Calculations on K₃GdCl₆ (space group R3̄) with r²SCAN+rVV10 shifted to the HSE06 gap yield a photon energy at which the direct absorption coefficient reaches 1 μm⁻¹ of 6.64 eV, a theoretical absorption onset relative to the band gap of 0.04 eV, a photon energy at which the direct absorption coefficient reaches 10 μm⁻¹ of 6.70 eV, an absorption coefficient at 589 nm from direct transitions of 0.00 per μm and an ideal PCE at 0.5 μm absorber thickness (direct transitions only) of 0.0 %.